Simulation summary

compound  space group  system  method  remark  result
4H-SiC  P63mc  Rh on Si's site, 4H polytype, charge 0, spin 1/2, on the hexagonal site of Si, about Cs symmetry, nucleus: C with 3 Si at 1.86 to 1.89 Å and 1 Rh at 1.98 Å, 1.98 Å from the atom with the most spin  DD-PBE0 on HSE06 geometries  -  ¹³C isotropic hyperfine parameter a_iso 0.33 MHz; dipolar ¹³C hyperfine coupling constant T (A∥ = a_iso + 2T) 5.77 MHz; spin-up minus spin-down electron count in the atom's Voronoi cell 0.058 electrons
diamond (C)  -  Al_C–Mg_C center, charge 0, spin 1/2, about Cs symmetry, nucleus: C with 3 C at 1.48 to 1.63 Å, 1 Mg at 1.83 Å and 1 Al at 2.23 Å, 3.02 Å from the atom with the most spin, mean of 2 alike  PBEsol on HSE06 geometries  -  ¹³C isotropic hyperfine parameter a_iso 16.2 MHz; dipolar ¹³C hyperfine coupling constant T (A∥ = a_iso + 2T) 8.60 MHz; spin-up minus spin-down electron count in the atom's Voronoi cell 0.071 electrons
h-BN  P63/mmc  Be on B's site next to C on N's site, at the measured lattice, charge +1, spin 1/2, about Cs symmetry, nucleus: C with 2 B at 1.53 Å and 1 Be at 1.75 Å, part of the defect, 2.59 Å from the atom with the most spin  DFT-HSE06  -  ¹³C isotropic hyperfine parameter a_iso 22.1 MHz; dipolar ¹³C hyperfine coupling constant T (A∥ = a_iso + 2T) -35.2 MHz; spin-up minus spin-down electron count in the atom's Voronoi cell -0.116 electrons; s-orbital spin population in the atom's PAW sphere 0.002 electrons; atomic p spin population ρ_p (PAW sphere) -0.033 electrons
alpha-Al2O3  R-3c, rhombohedral  C_O–Ge_Al center, charge +1, spin 1, about C1 symmetry, nucleus: C with 1 Ge at 1.86 Å and 3 Al at 1.98 to 2.19 Å, part of the defect and with the most spin  r2SCAN on HSE06 geometries  in a test radical the isotropic part was over 25% off the all-electron value  ¹³C isotropic hyperfine parameter a_iso 86.8 MHz; dipolar ¹³C hyperfine coupling constant T (A∥ = a_iso + 2T) -35.7 MHz